Calculated properties

* MoSi2-type Au2Al in I4/mmm: vdW-DF (remark: doubtful: it includes the strain energy of another functional's geometry) formation energy -0.22 eV/atom; vs experimental value: Au2Al (γ): formation enthalpy = -104.7 kJ/mol
* Mn₃RuS₆ in R-3, neutral manganese vacancy (V_Mn) (site 1 of 2), 30-atom cell, from the pure elements: HSE06 hybrid DFT (remark: not the ground state; doubtful: it includes the strain energy of another functional's geometry) formation energy 2.29 eV
* TiZrHf₂Se₈ in P1, chlorine replacing selenium (Cl_Se) (site 4 of 8), 1 in 16: r2SCAN+D3(BJ) substitution energy -0.56 eV
* Ga₈TeSe₃S₄ in Pm, bromine replacing sulfur (Br_S) (site 1 of 4), 1 in 8: r2SCAN+D3(BJ) lattice constant a 6.457 Å, lattice constant b 3.737 Å, lattice constant c 15.95 Å, mean distance from the doped site to its 3 nearest neighbours 2.732 Å, change in volume per atom 1.317 %
* (1 0 0)-oriented Nb₂ZrHfSi₂ surface in I4mm, 3.8 Å film: HSE06 hybrid DFT (remark: doubtful: it includes the strain energy of another functional's geometry) surface energy 2.54 J/m2
* InCu₃BaS₄ in Ama2, cadmium replacing indium (Cd_In), 1 in 4: r2SCAN+SOC (remark: doubtful: it includes the strain energy of another functional's geometry) substitution energy 0.43 eV
* (0 0 1)-oriented β-KBH₄ surface, 6.5 Å film: r2SCAN meta-GGA ionization energy 6.94 eV
* Heusler InAu₂Y in Fm-3m: r2SCAN+SOC formation energy -0.79 eV/atom